Simulation summary

ZnRhTe (No. 216) (+1.2% biaxial strain in the (110) plane) was studied in r²SCAN, where its average volume per atom equals 19 Å³ per atom.